BEEF-vdW on rev-vdW-DF2 geometries gives an ordered monolayer of the carboxylic acid C19H38O2 (R-COOH → RCOO* + H*, R = octadecyl, H* on a surface anion) on bare rutile TiO2(110) (remark: this kind of calculation missed its lab check; sensitive to the slab's thickness; at one density or more, not every molecule is bonded to the surface; at one density or more, protons moved, so the layer isn't quite the equation's product) a packing density with the lowest energy per molecule (out of 2.61, 3.49 and 5.23) of 2.61 molecules/nm². r2SCAN with half a core hole predicts that an O atom (neighbours Zn at 1.89 Å (which has 4 O), In at 2.16 Å (6 O), In at 2.21 Å (6 O)) in a-InZnO (In:Zn = 2:1) (defect-free, quenched sample 6, 1 eV broadening, energy scale calibrated to ZnO's measured peak) (remark: not checked against measurements; a learned potential made the glass) has a peak cross-section of the O K-edge absorption (1st of 3 peaks) of 1.16 Mb, a peak cross-section of the O K-edge absorption (2nd of 3 peaks) of 0.68 Mb and a peak cross-section of the O K-edge absorption (3rd of 3 peaks) of 0.71 Mb. r2SCAN-D4/SMD//B3LYP-D4 predicts that the aqueous cleavage of the Si-O bond of Si-OH at a corner of the cage Si4O6, whose other corners bear H (a cluster model of SiO2) by HF (3 further explicit waters, etchant at 1 mol/L, associative path) (remark: this method missed its lab check) has a Gibbs energy of the product complex relative to the separated reactants (25 °C) of 28.1 kJ/mol. r2SCAN meta-GGA gives an added O atom (bonded to 2 Hf at 2.10 to 2.29 Å and 3 Mo at 2.19 to 2.27 Å; 1.5 Å outside the electrode's outer plane) at interstitial O (1.5 Å outside the electrode's outer plane) in a stack of Mo(110)-electrode/monoclinic HfO2(010)/Mo(110)-electrode structure (remark: one small model of the interface) a Bader charge of O (ground state) of -1.35 e. r2SCAN+rVV10 gives the band of the skeletal bend at Si bonded to three C and O (mixed with the rock of CH3 bonded to Si; one mode per cell) at the reacting site after the step O-H* + SiMe3(NMe2) → O-SiMe3* + HNMe2 on hydroxylated m-HfO2(001) (7.6 μ-OH per nm²) (1.1 nm² cell) (remark: not checked against measurements; the product may have lower forms; less sure, as it couples to atoms that were held) an infrared intensity (per cell, field normal to the surface) of 0.4 km/mol. r2SCAN on HSE06 geometries gives a nearest-neighbor V_P–Si_Ga pair in zinc-blende GaP (charge +1, spin 1/2, about Cs symmetry, nucleus: P with 1 Si at 2.29 Å and 3 Ga at 2.39 Å, 2.29 Å from the atom with the most spin, mean of 2 alike) (remark: this charge is never the stable one; the isotropic part lacks core polarization) an isotropic ³¹P hyperfine coupling a of 76.1 MHz and an axial ³¹P hyperfine coupling b (A∥ = a + 2b) of 14.9 MHz. r2SCAN meta-GGA predicts that an O atom (bonded to 1 Ga and 3 Zn; 3.02 Å from the defect) at interstitial H (charge +1; as a hydroxyl; nearest metals Ga at 2.4 Å, Ga at 2.5 Å, Zn at 2.6 Å, Zn at 2.7 Å and Ga at 2.9 Å) in amorphous phase of In-Ga-Zn-O with 1:3:6 cation stoichiometry (remark: such values missed their lab check; a learned potential made the glass) has a quadrupole coupling C_Q of ¹⁷O of -3.43 MHz and a field-gradient asymmetry η of 0.18. r2SCAN meta-GGA gives the F-43m InP host with zirconium incorporated at 3.12% of the indium lattice positions (6.1×10²⁰ cm⁻³) (periodic array of neutral dopants, at the undoped r2SCAN+rVV10 lattice, site symmetry -42m, no spin-orbit coupling) (remark: not checked against measurements; another form is close in energy, and other methods may prefer it; dopant states pin the Fermi level, so the carrier count is an estimate) a mean energy of the minority-spin Zr d level in the conduction band (above the valence band edge) of 2.12 eV, a bottom of the minority-spin Zr d level in the conduction band (above the valence band edge) of 1.83 eV, a top of the minority-spin Zr d level in the conduction band (above the valence band edge) of 2.59 eV, a filling of the minority-spin Zr d level in the conduction band of 0.0 % and a share on Zr of the minority-spin Zr d level in the conduction band of 43 %. HSE06 hybrid DFT gives vanadium substituting for Si in β-Si3N4 (charge -1, spin 1, about Cs symmetry, nucleus: Si with 4 N at 1.68 to 1.74 Å, 3.07 Å from the atom with the most spin) (remark: the isotropic part lacks core polarization) a principal ²⁹Si hyperfine value (smallest in size) of -6.55 MHz, a principal ²⁹Si hyperfine value (middle in size) of -6.80 MHz and a principal ²⁹Si hyperfine value (largest in size) of -9.02 MHz. ωB97X-D3(BJ) predicts that the reactant-side complex (gas-phase protolysis, Sc(OH)Cl2 + H2O → Sc(OH)2Cl + HCl) (singlet) has an entropy at 298 K and 1 bar relative to the separated reactants of -131.8 J/(mol K) and a total Hirshfeld charge on the first reactant's atoms of -0.26 e. DD-RSH-CAM predicts that a Mn_B center in Al7BN8 (Cm) (an ordered alloy) (remark: a charge may not be stable; the carriers may be the host's own; a further charge may be stable; this method missed its lab check) has a lowest stable charge of -3 e. r2SCAN ΔSCF on r2SCAN+rVV10 geometries gives a surface Ru atom (bonded to H and 12 Ru; 2.1 Å below the adsorbate-free surface's top heavy atom; one of 3 alike) beside intact adsorbed SiH2(NHtBu)2 on Ru(0001), with a full layer of H in fcc hollows (coverage 0.63 per nm²) (remark: its lab check passed, but had no case like this; at best metastable, as a reacted form is lower) a core-level Ru 3d5/2 binding energy (from the Fermi level, calibrated to one measured line) of 280.02 eV, a core-level Ru 3d5/2 binding-energy shift (relative to the substrate's own line) of 0.02 eV, an initial-state part of the Ru 3d5/2 shift (relative to the substrate's own line) of 0.06 eV and a final-state (screening) part of the Ru 3d5/2 shift (relative to the substrate's own line) of -0.04 eV.